lanthanum molybdenum oxide (La2MoO6) (I4_1/acd), molybdenum-site platinum, on 1 of 4 sublattice sites by r²SCAN (remark: doubtful: a label or description may not fit the structure that was computed) → mean distance from the doped site to its 4 nearest neighbours 1.887 Å
copper tin telluride (Cu2SnTe3) (Imm2), copper-site lead, on 1 of 10 sublattice sites by r²SCAN (remark: doubtful: a label or description may not fit the structure that was computed) → mean distance from the doped site to its 4 nearest neighbours 3.092 Å
In4Al3As4Sb3 (Cm), aluminum-site silicon (next to 3 As and 1 Sb), on 1 of 9 sublattice sites by r²SCAN (remark: doubtful: the k-mesh, or the interpolation on it, may be too coarse) → mean distance from the doped site to its 4 nearest neighbours 2.599 Å
indium copper gallium oxide (InCuGa2O4) (P-1), oxygen-site bromine (site 2 of 4), on 1 of 16 sublattice sites by r²SCAN → mean distance from the doped site to its 4 nearest neighbours 2.755 Å, change in volume per atom 9.447 %
thortveitite-type Sc2Ge2O7 (C2/m), Ag substituting for Ge, 1 in 6 by r²SCAN → mean distance from the doped site to its 4 nearest neighbours 1.996 Å, change in volume per atom 1.705 %
calcium silver gallium germanide (Ca2AgGa3Ge4) (C222), gallium-site tin (4-fold site), on 1 of 9 sublattice sites by GGA-PBEsol → mean distance from the doped site to its 4 nearest neighbours 2.829 Å, change in volume per atom 1.855 %
SiSe2 (P21/c), Ag substituting for Si (site 1 of 2), 6.25% Ag by r²SCAN+D3(BJ) → mean distance from the doped site to its 4 nearest neighbours 2.620 Å, change in volume per atom 0.199 %
K2CuNbS4 (Fddd), Pb substituting for Cu, 1 in 4 by r²SCAN → mean distance from the doped site to its 4 nearest neighbours 2.994 Å, change in volume per atom 4.095 %
potassium sodium iron oxide (K3NaFe2O8) (P-3m1), iron-site cobalt, on 1 of 6 sublattice sites by r²SCAN (remark: doubtful: the run may have ended in a false, metastable or unconverged electronic or spin state) → mean distance from the doped site to its 4 nearest neighbours 1.667 Å
ZnO (F-43m), Ni substituting for Zn, 1 in 27 by r²SCAN (remark: doubtful: the run may have ended in a false, metastable or unconverged electronic or spin state) → mean distance from the doped site to its 4 nearest neighbours 1.946 Å
potassium aluminum sulfide (KAlS2) (C2), aluminum-site lead (site 2 of 2), on 1 of 8 sublattice sites by r²SCAN → mean distance from the doped site to its 4 nearest neighbours 2.681 Å, change in volume per atom -2.426 %
In4Ga3As4Sb3 (R3m), Te substituting for As (next to 4 Ga), 25% Te by r²SCAN (remark: doubtful: the k-mesh, or the interpolation on it, may be too coarse) → mean distance from the doped site to its 4 nearest neighbours 2.773 Å
CaYO4 (Cm), P substituting for O (site 2 of 4), 6.25% P by r²SCAN → mean distance from the doped site to its 4 nearest neighbours 1.863 Å, change in volume per atom 5.161 %
H4FeNBr3 (P6_3), nitrogen-site carbon, on 1 of 4 sublattice sites by r²SCAN → mean distance from the doped site to its 4 nearest neighbours 1.086 Å, change in volume per atom 0.188 %
ordered Si0.5Ge0.4Sn0.1 (C2), tin-site antimony, with 16.7% antimony by r²SCAN → mean distance from the doped site to its 4 nearest neighbours 2.634 Å, change in volume per atom -0.147 %
Bi4Ge3O12 (I-43d), germanium-site silver, on 1 of 6 sublattice sites by r²SCAN → mean distance from the doped site to its 4 nearest neighbours 2.010 Å, change in volume per atom -1.413 %
wurtz-stannite MgCu2SiS4, copper-site hafnium, on 1 of 8 sublattice sites by HSE → mean distance from the doped site to its 4 nearest neighbours 2.479 Å, change in volume per atom 0.996 %
wurtzite CdTe (P6_3mc), tellurium-site germanium, with 25% germanium by r²SCAN (remark: doubtful: the k-mesh, or the interpolation on it, may be too coarse) → mean distance from the doped site to its 4 nearest neighbours 2.753 Å
Cd2GeAs4 (Pnma), Mn substituting for As (4-fold site), 1 in 16 by r²SCAN → mean distance from the doped site to its 4 nearest neighbours 2.615 Å, change in volume per atom -2.429 %
LiRuO3 (C2/m), N substituting for O (site 2 of 2), 16.7% N by GGA-PBEsol (remark: doubtful: the result may have an error that comes from the set-up or the analysis) → mean distance from the doped site to its 4 nearest neighbours 2.087 Å
lithium tantalum oxide (Li7TaO6) (R3), lithium-site silicon (site 3 of 3), with 3.57% silicon by HSE (remark: doubtful: a label or description may not fit the structure that was computed) → mean distance from the doped site to its 4 nearest neighbours 1.912 Å
orthorhombic ZnSiN2 (Pna21), Te substituting for Zn, 1 in 8 by HSE (remark: doubtful: a label or description may not fit the structure that was computed) → mean distance from the doped site to its 4 nearest neighbours 2.375 Å
palladium tin selenide (PdSnSe3) (C2/m), palladium-site aluminum, on 1 of 6 sublattice sites by r²SCAN+rVV10 → mean distance from the doped site to its 4 nearest neighbours 2.573 Å, change in volume per atom -0.786 %
Ag2GeSiTe4 (Fmm2), Sn substituting for Si, 25% Sn by GGA-PBEsol → mean distance from the doped site to its 4 nearest neighbours 2.951 Å, change in volume per atom -1.434 %